DFT results

MACE-MPA-0 (machine-learned potential) run on Y6Pd2LiZn3 in I4mm, on the lattice of Y6Pd2LiAg3 (remark: without LO-TO splitting) finished: top optical phonon = 274 cm⁻¹